Computed values

- Li5Ga2Al2 (space group P-3m1): PBEsol modulus of rigidity 42 GPa, modulus of elasticity 95 GPa
- V3B4 (space group P4_2/nmc): r2SCAN modulus of rigidity 257 GPa, modulus of elasticity 596 GPa
- Ti3BeB5 (space group R32): r2SCAN modulus of rigidity 242 GPa, modulus of elasticity 541 GPa
- Cs3Rb6Tl3Re12Te29Se (space group R3): r²SCAN+rVV10 modulus of rigidity 9 GPa, modulus of elasticity 24 GPa
- Rb16PdGe7Cl46 (space group I4/mmm): r²SCAN+rVV10 modulus of rigidity 10 GPa, modulus of elasticity 26 GPa
- CdBe2Te3 (space group Cc): r²SCAN+rVV10 modulus of rigidity 29 GPa, modulus of elasticity 73 GPa
- Cd4SiAs4 (space group P-42_1c): r²SCAN+rVV10 modulus of rigidity 19 GPa, modulus of elasticity 53 GPa
- PbSc2Te3Se (space group Pnma): r2SCAN modulus of rigidity 24 GPa, modulus of elasticity 61 GPa
- CaCo2O4 (space group P-6), spin-unpolarized: r2SCAN modulus of rigidity 115 GPa, modulus of elasticity 293 GPa
- CeHf7O16 (space group P-42m): r2SCAN modulus of rigidity 41 GPa, modulus of elasticity 115 GPa
- dicobalt phosphide (Co2P) (space group Fm-3m): r2SCAN modulus of rigidity 125 GPa, modulus of elasticity 320 GPa
- ordered BaLaGa4.5Al1.5ThN9 (space group P1): PBEsol modulus of rigidity 56 GPa, modulus of elasticity 149 GPa
- BeGa2O4 (space group Pnma): r2SCAN modulus of rigidity 89 GPa, modulus of elasticity 233 GPa
- Sr6Ni5O15 (space group R32): r²SCAN+U modulus of rigidity 56 GPa, modulus of elasticity 146 GPa
- Si15C12N4 (space group I-43m): r2SCAN modulus of rigidity 180 GPa, modulus of elasticity 423 GPa
- ordered In0.5Ga0.5S (space group P6_3mc): r²SCAN+rVV10 modulus of rigidity 20 GPa, modulus of elasticity 49 GPa
- K2Cu3Se2Br (space group R-3m): r²SCAN+rVV10 modulus of rigidity 11 GPa, modulus of elasticity 29 GPa
- neodymium digermanate (Nd2Ge2O7) (space group Fd-3m): r2SCAN modulus of rigidity 107 GPa, modulus of elasticity 273 GPa
- Sc2VC2 (space group P-3m1): r2SCAN modulus of rigidity 68 GPa, modulus of elasticity 173 GPa
- La5Co3NbO13 (space group P2_1): r²SCAN+U modulus of rigidity 57 GPa, modulus of elasticity 150 GPa
- ordered LaGa1.5Al0.5N3 (space group P1): PBEsol modulus of rigidity 59 GPa, modulus of elasticity 155 GPa
- α-aluminium trifluoride (space group R-3c): r2SCAN modulus of rigidity 70 GPa, modulus of elasticity 140 GPa
- ScTiTaWC4 (space group R3m): PBEsol modulus of rigidity 208 GPa, modulus of elasticity 502 GPa
- Ru4AlSi3 (space group P4/mmm): r2SCAN modulus of rigidity 119 GPa, modulus of elasticity 310 GPa